| Compound | Space group | System | Theory | Remark | Highest zone-center phonon [cm-1] |
|---|---|---|---|---|---|
| Al₂Fe₇ | P3̄m1, No. 164 | biaxially strained by +1.2% in the (0001) plane | EAM (force field) | without LO-TO splitting | 335 |